Computed values

At the transition-state theory on r2SCAN+rVV10 level, the reaction O-H* + RuCp2 → O-Ru(C5H5)* + CpH (RuCp2 = bis(cyclopentadienyl)ruthenium) at a full inhibitor layer of bis(dimethylamino)dimethylsilane (bound by SiMe2(NMe2)2 + H* → SiC4H12N* + C2H7N; 0.7 per nm²) on methyl-functionalized amorphous SiO2 (model of SiOCH) with 2.8 Si-CH3/nm² and 1.4 OH/nm² (1.45 nm² periodic slab, gas held at 10 Pa) (remark: not checked against measurements; one patch of a glass that a learned potential made; the slab may have a lower form; with estimated vibrations) shows a log10 of net reaction events per site per second at 150 °C, disregarding competing reactions of -26.2, a log10 of net reaction events per site per second at 250 °C, disregarding competing reactions of -20.3 and a log10 of net reaction events per site per second at 350 °C, disregarding competing reactions of -16.3.

At the r2SCAN+rVV10 level, one H2O molecule in a-ZrO2 (most stable site in a single supercell, center 2.34 Å from the nearest unperturbed host atom, shortest guest–host distance d(H–O) = 1.57 Å, static) (remark: a learned potential made the glass; for the intact gas, which may also react with the glass) shows a highest harmonic normal-mode frequency of the gas species with the glass network fixed of 3670 cm^-1, a 2nd highest harmonic normal-mode frequency of the gas species with the glass network fixed of 2670 cm^-1, a rigid-host harmonic frequency ω of guest mode 3 (in descending order of frequency) of 1590 cm^-1, a 4th highest harmonic eigenfrequency of the guest with the glass immobilised of 1090 cm^-1, a 5th highest harmonic eigenfrequency of the guest with the glass immobilised of 680 cm^-1 and a 6th highest harmonic eigenfrequency of the guest with the glass immobilised of 520 cm^-1.

According to CCSD(T)//ωB97X-D3(BJ), the gas-phase reaction between SiH3N(CH3)2 and atomic Cl yielding SiH3N(CH2)(CH3) and HCl by abstraction has a ΔrH(298 K) of -44.1 kJ/mol.

At the PBE0-D3(BJ) level, gaseous LaCl2(NHMe) shows a La-Cl bond length (central atom to ligand) of 2.622 Å, a La-N bond length (central atom to ligand) of 2.198 Å, a central La atomic charge from intrinsic atomic orbitals of 1.19 e and a QTAIM atomic charge q(La) at the central atom of 2.07 e.

According to self-consistent HSE06 on r2SCAN+rVV10 geometries, a wurtzite-structured Al0.67Sc0.33N(0001) thin film with boron-terminated TiB2(0001) top and bottom electrodes shorted together (thickness 8 cation layers, zigzag-chain ordering of the minority cation, TiB2 in the AlB2 structure strained to the film's in-plane lattice, single domain, abrupt interfaces) (remark: the same calculation in HSE06 missed its lab check; the electrode is strained by up to 6.8%; an electrode reconstructed; a hybrid is unreliable in the metal) has an EC − EF at the interface that the polarisation points away from of 1.65 eV, an electron barrier Φe at the interface with positive bound polarization charge of 3.28 eV, a p-type SBH (polarization away from the interface) of 2.77 eV and an EF − EV at the interface that the polarisation points towards of 1.14 eV.

At the RPBE//r2SCAN+rVV10 level, the reaction Cl(g) → Cl(surface) on Cl-covered RuAl(110) at a coverage of 4.0 Cl atoms/nm², starting from the clean surface (1.00 nm² surface cell) (remark: r2SCAN+rVV10 missed its lab check; r2SCAN+rVV10's magnetism here may be an artefact) shows an integral reaction energy at this coverage, averaged from zero coverage of -3.10 eV.

According to r2SCAN+rVV10, aniline adsorbed on Si(100)-(2×1), with one Cl on each dimer atom (1.18 nm² cell) has a shortest C–Cl distance between the molecule and the surface (C in the molecule, Cl in the surface) of 3.28 Å.

According to DFT (PBEsol), randomly placed B atoms on Si sites in cobalt disilicide (Fm-3m, cubic) (defect-to-lattice-site ratio 5.8:100, corresponding to 9% of the silicon positions) (remark: many defects may have changed form on relaxing) has a root-mean-square displacement of atoms from their ideal lattice positions of 0.26 Å and a largest principal strain against the perfect crystal at equal volume (in any cell, uncertain by up to 2 points) of 1.5 %.

According to ωB97X-D3(BJ), gaseous SiEtCl⁺ (doublet, cation of: chloro(ethyl)silicon) has a ZPE correction of 1.817 eV.

At the B3LYP-D4/C-PCM level, the aqueous cleavage of the Ti-N bond of Ti(NH2)3-NHTi(NH2)3 (a cluster model of a nitrogen-rich nitride of Ti) by water (+3 explicit H2O, pure H2O, hydrolysis) (remark: this method missed its lab check; the metal has fewer neighbors than in many solids, so may react far more easily than its film; the metal may hold too few waters; ωB97M-V's barriers on metals are below measured ones; forms with a further bridge, which can be much lower, were left out) shows a free energy difference at 25 °C between the two points that fix the ωB97M-V barrier (upper minus lower) of 26.9 kJ/mol.

According to HSE06 on r2SCAN geometries, crystalline silicon (Fd-3m) with 3.9×10²⁰ cm⁻³ of tellurium impurities occupying 0.781% of the lattice sites (neutral dopants on a regular lattice, r2SCAN cell of the dopant-free crystal, SOC off) (remark: not checked against measurements) has a penetration of the Fermi level into the conduction band of the impurity-free host with as many electrons in a uniform positive background of 0.246 eV.

At the r2SCAN meta-GGA level, an O atom (neighbours Zn at 2.00 Å (which has 4 O), Zn at 2.06 Å (5 O), Zn at 2.12 Å (4 O), In at 2.17 Å (6 O); 3.56 Å from the defect) at an O vacancy holding one H (charge 0; as H on metal; the missing O was bonded to 1 In, 1 Ga and 2 Zn; nearest metals Ga at 1.9 Å, Zn at 2.0 Å, In at 2.2 Å, Zn at 2.7 Å and Ga at 3.5 Å) in reduced-density amorphous InGaZnO4 (ρ = 5.53 g cm⁻³) (remark: not checked against measurements; a learned potential made the glass; it may ionize in a larger cell; this form is never the stable one in HSE06) shows a ¹⁷O a_iso of -96.0 MHz, a principal ¹⁷O hyperfine coupling constant of smallest magnitude of -86.0 MHz, a principal value of A(¹⁷O) with the second-largest magnitude of -87.0 MHz and a principal ¹⁷O hyperfine coupling constant of largest magnitude of -115 MHz.

At the r2SCAN with semicore states level, an In atom (bonded to 6 O at 2.05 to 2.60 Å) in amorphous In-Ga mixed oxide with a molar In-to-Ga ratio of 2:1 (melt-quench model no. 2, without defects) (remark: such values missed their lab check, which had only other elements; a learned potential made the glass) shows a quadrupole coupling constant C_Q of ¹¹⁵In of -374 MHz.

At the transition-state theory on rev-vdW-DF2//r2SCAN+rVV10 level, the reaction MoCl5 → MoCl5* (between the inhibitors) at a full inhibitor layer of 1-hexene (bound by BuCHCH2 → C6H11* + ½ H2; 3.4 per nm²) on bare W(110) (1.48 nm² cell, gas at 10 Pa) (remark: not checked against measurements; from a constrained structure, not a true saddle; the adsorbed precursor is ionized, so this holds only at about one per cell; the inhibitors move aside, over an unknown barrier; the top may be a constrained point on the way into the layer; with estimated vibrations) shows a log10 of the rate constant from the adsorbed state in s⁻¹ at 400 °C of 5.5.

At the r2SCAN meta-GGA level, O trapped at a vacancy of N in dititanium nitride (P4_2/mnm, tetragonal) (remark: not checked against measurements) shows a common logarithm of the vacancy content per matrix atom that puts half of the O in O–vacancy complexes at 100 °C of -22.8, a common logarithm of the vacancy content per matrix atom that puts half of the O in O–vacancy complexes at 400 °C of -12.6 and a common logarithm of the vacancy content per matrix atom that puts half of the O in O–vacancy complexes at 800 °C of -7.9.

According to r2SCAN+rVV10, fluorinated cubic bixbyite In2O3(111) (initial bridging F density 3.4 nm⁻²) at an adsorbed HF coverage of 1.1 nm⁻² (1.78 nm² surface cell) (remark: a rebuilt layer, which a real surface needn't reach) has an energy of the highest occupied electronic state in the slab's upper half, with the vacuum level at zero of -7.22 eV and a lowest empty level of the top half of the slab, measured from vacuum of -5.38 eV.

At the transition-state theory on HSE06-D3(BJ)//r2SCAN+rVV10 with a ωB97M-V cluster correction level, the etch step (*Ge)(*GeH)(*Si)SiF + HF(g) → (*GeH)(*Si)SiF2 + *GeH (HF breaking the Si-Ge back bond) on Si0.5Ge0.5(100)-(2×1), with one H on each dimer atom (at the Si that starts bonded to F at 1.61, Si at 2.36, Ge at 2.39 and Ge at 2.46 Å, whose 2.39 Å bond breaks, 1.22 nm² cell) (remark: r2SCAN+rVV10 missed its lab check on barriers; one random arrangement of the alloy) shows a log10 of the forward rate per vacant site (s⁻¹) from the gas at a reactant partial pressure of 1 Torr and 25 °C of -18.0, a log10 of the forward rate per vacant site (s⁻¹) from the gas at a reactant partial pressure of 1 Torr and 250 °C of -9.0, a log10 of the forward rate per vacant site (s⁻¹) from the gas at a reactant partial pressure of 1 Torr and 600 °C of -4.1, a decadic logarithm of the barrier-crossing rate constant in s⁻¹ from the adsorbed state at 25 °C of -13.7, a decadic logarithm of the barrier-crossing rate constant in s⁻¹ from the adsorbed state at 250 °C of -2.6 and a decadic logarithm of the barrier-crossing rate constant in s⁻¹ from the adsorbed state at 600 °C of 3.3.

At the harmonic transition-state theory on r2SCAN+rVV10//rev-vdW-DF2 level, the reaction cyclo[CH(O)CHCHCHCHCH]* → C6H6* + O* on Mo(110) (remark: the same calculation in rev-vdW-DF2 missed its lab check on barriers) shows a log10 k_fwd (s⁻¹) at 200 °C of 11.4, a log10 k_fwd (s⁻¹) at 300 °C of 11.7, a log10 k_fwd (s⁻¹) at 400 °C of 11.9 and a log₁₀(k_−1/s⁻¹), reverse step, per site with θ = 1 for each reacting adsorbate, T = 300 °C of -6.3.

At the r2SCAN meta-GGA level, interstitial hydrogen next to interstitial carbon in cubic diamond (carbon) (charge +1, Cs symmetry, further mode above the host's phonon bands: the only one, largest on a C with 4 C as neighbours) shows a harmonic vibrational frequency of 1385 cm^-1.

At the r2SCAN meta-GGA level, germanium-site chromium in rutile germanium(IV) oxide (P4_2/mnm, tetragonal) (remark: this charge state isn't settled) shows a nearest-neighbour Cr–O distance, charge state +1 of 1.85 Å, an off-center displacement of Cr (charge state +1) of 0.00 Å, a nearest-neighbour Cr–O distance, charge state 0 of 1.89 Å, an off-center displacement of Cr (charge state 0) of 0.00 Å, a nearest-neighbour Cr–O distance, charge state -1 of 1.94 Å and an off-center displacement of Cr (charge state -1) of 0.00 Å.

According to rev-vdW-DF2//r2SCAN+rVV10, a full inhibitor layer of (dimethylamino)trimethylsilane (bound by SiMe3(NMe2) → SiC5H14N* + ½ H2) on bare Cu(111) slab (2.7 molecules per nm² in a 1.48 nm² surface cell) (remark: r2SCAN+rVV10 missed its lab check on layers' densities and losses; the full layer is unfavourable at 200 °C and 100 Pa; the full layer's count is a toss-up; this layer may not form) has an average reaction energy per molecule of 0.28 eV and a reaction energy for re-adsorption of the most weakly bound molecule of 0.39 eV.

At the scalar-relativistic Hartree-Fock level, a single gas-phase pair of neutral Ar and Bi atoms (lowest state found, referenced to the free atoms) (remark: not checked against measurements; lacks spin-orbit coupling, which matters here) shows an E_int at R = 1 Å of 197.8 eV, an E_int at R = 1.1 Å of 136.2 eV, an E_int at R = 1.2 Å of 95.15 eV, an E_int at R = 1.3 Å of 66.91 eV, an E_int at R = 1.4 Å of 47.20 eV and an E_int at R = 1.5 Å of 33.41 eV.

According to HSE06-D3(BJ)//r2SCAN+rVV10, the reaction C10H23OSi* + H* → C10H24OSi at a full inhibitor layer of (dimethylamino)dimethyl(octyl)silane (bound by SiMe2(nOct)(NMe2) + H* → SiC10H23* + C2H7N; 2.7 per nm²) on amorphous Al2O3 with 7.2 OH per nm² (1.11 nm² cell) (remark: r2SCAN+rVV10 missed its lab check on layers' densities and losses; one patch of a glass that a learned potential made; the slab has a lower form) has a heat of reaction at the DFT energy level (ΔE), to adsorbed products of 0.27 eV, an energy change of reaction, with the gaseous product released from the surface of 2.07 eV and a byproduct desorption energy, E_des of 1.80 eV.

At the r2SCAN meta-GGA level, F-43m InP with [Cd_In] = 1.2×10²¹ cm⁻³ (6.25% of In sites) (periodic doping, neutral charge state, lattice vectors held at pristine r2SCAN+rVV10 values, SOC off) (remark: not checked against measurements) shows a hole–dopant coupling strength (RMS matrix element × cell volume, Δk = 0.76 Å⁻¹, 0.25 eV from the VBM) of 69 eV Å³.